DFT results

α-cristobalite SiO2(101) slab bearing 4.9 single silanols (≡Si-OH) per square nanometer of surface, band of the O-H stretch of weakly hydrogen-bonded OH bonded to Si (the lower in wavenumber of 2 such; one mode per cell) at the reacting site before the step O-H* + Hf(MeCp)2Me(OMe) → O-Hf(MeCp)Me(OMe)* + MeCpH, lateral cell size 1.6 nm²
functional: r2SCAN+rVV10
remark: such values missed their lab check in r2SCAN+rVV10
harmonic frequency ω: 3697 cm^-1
harmonic frequency ω of the deuterated analog (D for H): 2693 cm^-1